The point defect Nb_{Y} in rhombohedral yttrium oxide fluoride was studied in hybrid DFT (HSE06), where its distance from the Nb atom to its nearest neighbour, O (charge +2) equals 1.87 Å, its displacement of the Nb atom from the lattice site (charge +2) equals 0.21 Å, its distance from the Nb atom to its nearest neighbour, O (charge +1) equals 1.95 Å, its displacement of the Nb atom from the lattice site (charge +1) equals 0.16 Å, its distance from the Nb atom to its nearest neighbour, O (charge 0) equals 2.16 Å and its displacement of the Nb atom from the lattice site (charge 0) equals 0.03 Å.
The point defect Nb_{Al} in rhombohedral lanthanum aluminium oxide was studied in DD-RSH-CAM, where its distance from the Nb atom to its nearest neighbour, O (charge +2) equals 1.94 Å, its displacement of the Nb atom from the lattice site (charge +2) equals 0.00 Å, its distance from the Nb atom to its nearest neighbour, O (charge +1) equals 1.99 Å, its displacement of the Nb atom from the lattice site (charge +1) equals 0.00 Å, its distance from the Nb atom to its nearest neighbour, O (charge 0) equals 2.03 Å and its displacement of the Nb atom from the lattice site (charge 0) equals 0.00 Å.